Calculated properties

Calculations on rhombohedral SnGe$_4$STe$_4$ in R3m, rhombohedral ((11$\bar{2}$0) plane strained biaxially by -0.75%) with DFT-PBE (remark: doubtful) yield a harmonic average of the effective mass of holes over crystal directions of 0.101 m0.
With HSE06@PBE, we obtain for tetragonal Ga$_2$YLaO$_6$ in P4/mmm, tetragonal (under 6 GPa) (remark: doubtful: the pseudopotential, basis or grid may have caused an error) a computed VBM–CBM gap of 4.85 eV.